the reactant complex of the gas-phase ligand exchange Mo(CH3)Cl3 + Al(CH3)3 → Mo(CH3)2Cl2 + Al(CH3)2Cl, triplet
functional: ωB97X-D3(BJ)
S<sub>rel</sub> (298 K, 1 bar, separated reactants as zero): -181.4 J/(mol K)
net Hirshfeld charge on the first reactant moiety: 0.16 e
net unpaired spin population on the atoms from the first reactant: 1.92

zinc-blende GaP (F-43m), Hf on Ga's site, net spin 0 μB at charge +1 and 1 μB at charge 0
functional: DD-r²SCAN
remark: such values missed their lab check
luminescence band width at 0 K for capture of an electron by the defect with charge +1: 0.12 eV
emission FWHM at 0 K for hole capture in charge state 0: 0.12 eV

otherwise H-passivated Si(001)-(2×1) surface, band of the antisymmetric Si-H stretch of SiH3 bonded to Si (2 modes per cell) at the reacting site after the step SiH3CH3(g) → SiH3* + CH3* (at the two atoms of one dimer (bare Si and bare Si)), simulation cell of 2.4 nm²
functional: DFT (PBEsol)
remark: not checked against measurements; the product may have lower forms; rough, from few k-points
infrared intensity per cell, sum of the two in-plane polarizations: 200 km/mol

zinc-blende SiGe (F-43m), S on Si's site, an ordered alloy, charge +1, spin 1/2, about Td symmetry, nucleus: Ge with 3 Si at 2.39 Å and 1 S at 2.51 Å, with the most spin, mean of 4 alike
functional: DD-PBE0 on HSE06 geometries
remark: the isotropic part lacks core polarization
isotropic hyperfine coupling A<sub>iso</sub> of the ⁷³Ge nucleus: -15.6 MHz
b(⁷³Ge) (hyperfine tensor with A∥ = a + 2b): -5.59 MHz

germanium (100) surface in the 2×1 reconstruction with one hydrogen atom at each end of every dimer, etch step (*Ge)Ge(OH)3 + HF(g) → *GeH + GeF(OH)3(g) (HF breaking the last Ge-Ge back bond; once the site has reacted with 2 H2O), in-plane cell area of 1.28 nm²
functional: RPBE//r²SCAN+rVV10
remark: r2SCAN+rVV10 missed its lab check on barriers; may include the relief of strain in an etched pit
transition-state energy relative to the adsorbed products: 1.98 eV

amorphous oxide of In and Zn in the atomic ratio 1:5, O atom (bonded to 4 Zn; 2.88 Å from the defect) at an O vacancy holding two H (charge +2; as one H on metal and a hydroxyl; the missing O was bonded to 4 Zn; nearest metals Zn at 1.7 Å, Zn at 2.0 Å, Zn at 2.2 Å, Zn at 2.6 Å and In at 3.1 Å)
functional: LAK on r²SCAN geometries
remark: such values missed their lab check; a learned potential made the glass; includes a lasting rearrangement of the glass
¹⁷O QCC (C_Q): 3.68 MHz

SiO<sub>2</sub> (P4<sub>1</sub>2<sub>1</sub>2), α-cristobalite, uniaxial tension along [100], other stresses relaxed
functional: RPBE
remark: past the peak, where the crystal may have given way
true axial stress σ<sub>t</sub> under 34.4% tensile strain: 36.3 GPa

a single Ag adatom on Ir(111) under 3% of biaxial tension
functional: transition-state theory on RPBE with r²SCAN+rVV10's prefactor
remark: not checked against measurements; only a scale, as the barrier is under 3 kT
hop frequency per pathway in the easiest direction at 250 °C: 1.7e+11 s⁻¹
hop frequency per pathway in the easiest direction at 400 °C: 2.7e+11 s⁻¹

the aqueous cleavage of the Si-N bond of Si(NHSiH3)(NH2)2-NH2 (a cluster model of silicon nitride) by OH⁻ with N(CH3)4⁺, 3 further explicit waters, etchant at 1 mol/L, its parts already together, associative path
functional: ωB97M-V/SMD//B3LYP-D4
remark: this method missed its lab check; ωB97M-V's Si-N barriers are far below those from measured etch rates
Gibbs free energy of activation ΔG‡ at 25 °C for the greatest climb from the reactants or any previously reached minimum: 67.8 kJ mol⁻¹
log₁₀(k<sub>TST</sub>/s⁻¹) per bond (25 °C, [preassociated etchant] = 1 M): 0.9

bare Ta(110) facet, reaction NH3 → NH2* + H* (dissociative adsorption), surface supercell of 1.23 nm²
functional: r²SCAN+rVV10
Bader charge of the reacting N atom at the transition state: -1.27 e
Bader charge of the reacting H atom at the transition state: 0.03 e

oxygen interstitial near the heterointerface of an amorphous HfO<sub>2</sub> film on amorphous InGaZnO<sub>4</sub>, 3.2 Å into the amorphous HfO2 from interface 2, bonded to 1 Hf + 1 O at charge +2, bonded to 1 Ga + 2 In + 1 Zn at charge -2, Fermi level at the VBM of amorphous InGaZnO4, against O2 molecules
functional: hybrid DFT (HSE06)
remark: one site in one model; not converged with the cell's size; its depth differs with its charge; not checked against measurements
E^f (q = +2): -1.37 eV

reorganized form of the bare monoclinic ZrO<sub>2</sub> (001) facet after HF adsorption to a coverage of 11.2 nm⁻², cell area 1.07 nm²
functional: r²SCAN+rVV10
remark: a rebuilt layer, which a real surface needn't reach; from a provisional projection
bond-averaged F-Zr ICOHP for added F atoms with Zr coordination number 2: -3.66 eV
mean fluorine–zirconium bond order (ICOBI) for added fluorine bound to 2 Zr: 0.38

Al(C<sub>2</sub>H<sub>5</sub>)F<sub>2</sub>(ads) → AlF<sub>2</sub>(ads) + C<sub>2</sub>H<sub>5</sub>(ads) on NiAl(100) with Al termination
functional: harmonic transition-state theory on r²SCAN+rVV10//rev-vdW-DF2
remark: the same calculation in rev-vdW-DF2 missed its lab check on barriers
log10(k<sub>1</sub>/s⁻¹), forward step, T = 200 °C: 6.5
log10(k<sub>1</sub>/s⁻¹), forward step, T = 300 °C: 7.5
log10(k<sub>1</sub>/s⁻¹), forward step, T = 400 °C: 8.2
log10 of the reverse rate constant in s⁻¹ at 300 °C, per site at unit coverages: 8.4
log10 of the probability of reaction per surface impingement from the gas at 300 °C: 0.0

Cu (Fm-3m), Mn-S pair (Mn on Cu's site and S on Cu's site), 108-site supercell, 3.60 Å apart, on lattice sites 3.57 Å apart, sharing 4 host neighbours
functional: PBEsol on rescaled r²SCAN geometries
remark: the same calculation in r2SCAN missed its lab check on indium's pairs in Cu and Ag
binding energy E<sub>b</sub> (positive values indicate an attractive interaction): -0.041 eV

rhombohedral MoS<sub>2</sub>, lead incorporated on the molybdenum sublattice (PbMo), chemical potentials referenced to the elemental phases
functional: hybrid DFT (HSE06)
remark: a hybrid suits this metal reservoir poorly; not checked against measurements
defect formation energy at mid-gap: 6.77 eV
ground-state defect charge for E<sub>F</sub> − E<sub>V</sub> = E<sub>g</sub>/2: -1 e
formation energy in the 0 charge state with the Fermi level at the valence band maximum: 7.15 eV
formation energy in the -1 charge state with the Fermi level at the valence band maximum: 7.42 eV
formation energy in the -2 charge state with the Fermi level at the valence band maximum: 8.14 eV

a-HfAl<sub>2</sub>O<sub>5</sub>, one N2 molecule
functional: PBE0-D3(BJ) on r²SCAN+rVV10 geometries
remark: not checked against measurements; a learned potential made the glass; for the intact gas, which may also react with the glass; in some cells counted from a lower form of the glass, or the gas is partly an ion, which semilocal DFT favours, or one of the path's saddles is unconfirmed, so the barrier may be too low, or a lower path may be missing, or the gas reacts beyond the saddle
median percolation barrier for diffusion through 5 glass cells, each measured from its deepest site: 3.75 eV